* Zn6In2N in Fm-3m: PET-OMat-S (machine-learned potential) bulk modulus 60 GPa
* Ba2CaB2Se6 in C2/m: DFT-PBEsol bulk modulus 36 GPa
* NiCuIn4 in P4/mmm: PET-OMat-S (machine-learned potential) bulk modulus 61 GPa
* Al7P3As2Sb2 in R3m: DFT-PBEsol bulk modulus 70 GPa
* AgBSSe in I212121: PET-OMat-S (machine-learned potential) bulk modulus 80 GPa
* ordered In0.5Ga0.5Se in Pmn2_1: N12 (remark: doubtful: it relaxed to a cell whose proportions differ from the given one's by over 8%) bulk modulus 22 GPa
* KLi6PO6 in R-3m: PET-OMAD-S (machine-learned potential) bulk modulus 102 GPa
* Co4PtNi in P6/mmm: DFT-PBEsol bulk modulus 240 GPa
* LuTaN2O in Ima2: DFT (r2SCAN) bulk modulus 229 GPa
* Mg2YPt2 in I4/mmm: PET-OMat-S (machine-learned potential) bulk modulus 91 GPa
* MgZn4SSe4 in I-4m2: PET-OMAD-S+D3(BJ) (machine-learned potential) bulk modulus 66 GPa
* ZrPtZn2 in Cmcm: MACE-MPA-0 (machine-learned potential) (remark: doubtful: it relaxed to a cell whose proportions differ from the given one's by over 8%) bulk modulus 116 GPa
* half-Heusler TiIrSb in F-43m: PET-OMAD-S (machine-learned potential) bulk modulus 178 GPa
* Sc2In2AlN5 in R3m: MACE-MPA-0 (machine-learned potential) bulk modulus 189 GPa
* Cd2La3In in P4/mmm: SevenNet-0 (machine-learned potential) bulk modulus 44 GPa
* SrCaLa4In2N2 in I4/mmm: PET-MAD-S 1.6 (machine-learned potential) bulk modulus 65 GPa
* V2Ru3Cu in P4/mmm: DFT-PBEsol bulk modulus 262 GPa
* Ni4Al3Ge in Im-3m: DFT-PBEsol bulk modulus 176 GPa
* K2HfTaO6 in Fm-3m: DFT-PBEsol bulk modulus 171 GPa
* ordered Ta0.5Nb2.5Co in I4/mmm: DFT (r2SCAN) bulk modulus 198 GPa
* LaHfCu2 in P4/mmm: PET-OMat-S (machine-learned potential) bulk modulus 77 GPa
* CdMg4SSe4 in I-4m2: PET-OMAD-S (machine-learned potential) bulk modulus 48 GPa
* CaAl2S4 (calcium thioaluminate) in Cccm: PET-OMAD-S (machine-learned potential) bulk modulus 40 GPa
* TaRuP in F-43m: DFT-PBEsol bulk modulus 224 GPa
* Pd3Al2GaO6 in C2/m: MACE-MPA-0 (machine-learned potential) bulk modulus 104 GPa
* TiNbSi4C6 in Pmm2: MACE-MPA-0 (machine-learned potential) bulk modulus 186 GPa
* LaAuSe2 in Pnnm: DFT-PBEsol bulk modulus 44 GPa
* CaMgPH in P4/nmm: LDA+SOC bulk modulus 52 GPa
* ZnCd4In2S8 in I-4m2: PET-OMAD-S (machine-learned potential) bulk modulus 46 GPa
* ZrV5N6 in P-3m1: PET-OMAD-S (machine-learned potential) bulk modulus 292 GPa
* Ti5VCN5 in P3m1: DFT-PBEsol bulk modulus 301 GPa
* NaAgMgSnS4 in I-4: DFT-PBEsol bulk modulus 46 GPa